Simulation summary

cubic MgScZnIn [F-43m], Au-on-Mg substitution, 1 out of 8 by HSE06 hybrid DFT -> substitution energy -0.23 eV
orthorhombic Cd<sub>2</sub>SnO<sub>4</sub>, C-on-O substitution (5-fold site), 1 out of 16 by PBEsol+D3 (remark: doubtful: it includes the strain energy of another functional's geometry) -> substitution energy 7.61 eV
rhombohedral Ti<sub>3</sub>AlC [R-3m], Cd-on-Ti substitution, 1 out of 21 by DFT (PBEsol) -> substitution energy 2.72 eV
hexagonal Y<sub>3</sub>FeAl<sub>3</sub>Si<sub>2</sub> [P-62m], Ni-on-Si substitution, 1 out of 6 by DFT (PBEsol) -> substitution energy 1.17 eV
Ge [P43212], Li substituting for Ge (site 1 of 2), 1 in 48 by r2SCAN meta-GGA -> substitution energy 1.44 eV
tetragonal Hf<sub>2</sub>Ti<sub>2</sub>CN<sub>3</sub> [P4/mmm], Si-on-C substitution, 1 out of 4 by DFT (PBEsol) -> substitution energy 3.55 eV
hexagonal MoMnGaC [P6<sub>3</sub>mc], N-on-C substitution, 1 out of 8 by DFT (PBEsol) -> substitution energy -0.56 eV
cubic Mg<sub>7</sub>Sc [Fm-3m], Hf-on-Sc substitution, 1 out of 8 by PET-OMat-S (machine-learned potential) -> substitution energy 0.74 eV